Simulation summary

HfSiO4 (hafnium silicate) (space group I4_1/amd, tetragonal), uniaxial [110] strain of -3%
functional: HSE06+BSE
binding energy of the lowest direct exciton: 0.970 eV
energy of the lowest bright exciton: 6.662 eV
refractive index at 589 nm with excitons: 2.015